Computed values

| formula | symmetry | system | functional | remark | result |
|---|---|---|---|---|---|
| Ga0.5Ge0.5O1.5N0.17 deposited on 4H-SiC | - | - | DFT (r2SCAN) | a learned potential made the glass | optical dielectric constant of the insulator 3.101 |
| La2TiAu3Ge4 | P-4m2 | - | r2SCAN + spin-orbit coupling | - | magneto-crystalline anisotropy energy density K_MCA 0.073 MJ/m³; magnetocrystalline anisotropy energy 0.096 meV per magnetic atom |
| Ga2Li2GeS6 | No. 43 | - | DFT (r2SCAN) | - | rms displacement of Ge along the a axis at 298 K 0.103 angstrom; rms displacement of Ge along the b axis at 298 K 0.097 angstrom; rms vibrational amplitude of germanium in the c direction at 298 K 0.110 angstrom; rms displacement of S along the a axis at 298 K 0.114 angstrom; rms displacement of S along the b axis at 298 K 0.126 angstrom; rms vibrational amplitude of sulfur in the c direction at 298 K 0.122 angstrom |
| InHg2Au2PdLa3 | No. 38 | - | DFT (r2SCAN) | - | magnitude of the Au quadrupole coupling constant 389 MHz; highest ν_NQR(Au) 199 MHz; principal EFG component Vzz at the Hg site -4.15 ×10²¹ V/m²; asymmetry parameter of the electric field gradient at Hg 0.88; magnitude of the Hg quadrupole coupling constant 38.9 MHz; highest ν_NQR(Hg) 21.8 MHz |
| AgFe(SeO4)2 | C2/m | - | r2SCAN + spin-orbit coupling | - | orbital moment of Fe with magnetisation in the [−0.75 −0.11 1] direction 0.019 μB; orbital moment of Ag with magnetisation in the [0.98 0.92 1] direction 0.002 μB; orbital moment of Fe with magnetisation in the [0.98 0.92 1] direction 0.017 μB |
| Ga2MnMg | No. 123 | - | r2SCAN + spin-orbit coupling | - | magneto-crystalline anisotropy energy density K_MCA -0.35 MJ/m³; magnetocrystalline anisotropy energy -0.14 meV per magnetic atom |
| InBiTe2 | No. 160 | - | HSE06 + spin-orbit coupling | - | intrinsic Scc(300 K) -6 uV/K; intrinsic Scc(600 K) -5 uV/K |
| zirconium titanate (ZrTiO4) | No. 13 | Nb-for-Ti substitution (Nb_Ti) | r2SCAN with HSE06 band edges | further charges may be stable | crossing-point barrier for nonradiative multiphonon hole capture by the center in charge state 0 4.67 eV |
| PtRhCo2 | No. 123 | - | DFT (r2SCAN) | - | shear elastic modulus 106 GPa; Young's modulus (Y) 274 GPa; Poisson ratio 0.30; universal anisotropic index 1.0 |
| IrNi4Sc5 | No. 123 | - | DFT (r2SCAN) | - | principal EFG component Vzz at the Ir site 5.19 ×10²¹ V/m²; asymmetry parameter of the electric field gradient at Ir 0.00; magnitude of the Ir quadrupole coupling constant 102 MHz; highest ν_NQR(Ir) 51.2 MHz |
| Mo7Ni3 amorphous alloy | - | - | DFT (r2SCAN) | a learned potential made the glass | Young's modulus (Y) 146.767 GPa |
| ZnCo2Cr | No. 123 | - | DFT (r2SCAN) | With all its spins parallel, the crystal lies 16 meV per spin above this order in r2SCAN, which is far less than in the model. So its spins don't follow the model, and none of these values can be relied on | θCW -593 K |
| PbI2/WSi2N4 bilayer | - | - | HSE06 with a spin-orbit shift | - | calculated band gap of WSi2N4 2.730 eV; calculated band gap of PbI2 2.450 eV |
| Sn2InMnS5 | No. 4 | - | r2SCAN+rVV10 | - | size of the spin moment per manganese atom with spin-orbit interaction included 3.51 μB |
| IrNi2CoLa8 | No. 10 | 193Ir Mössbauer spectroscopy | DFT (r2SCAN) | - | quadrupole splitting (QS) at the Ir site 4.18 mm/s; principal EFG component Vzz at the Ir site 25.1 ×10²¹ V/m²; asymmetry parameter of the electric field gradient at Ir 0.71 |
| B27 iron monoboride | - | - | r2SCAN + spin-orbit coupling | - | orbital magnetic moment of iron with spins along the b axis 0.032 μB; orbital moment of Fe with magnetisation in the [0.01 0 1] direction 0.032 μB |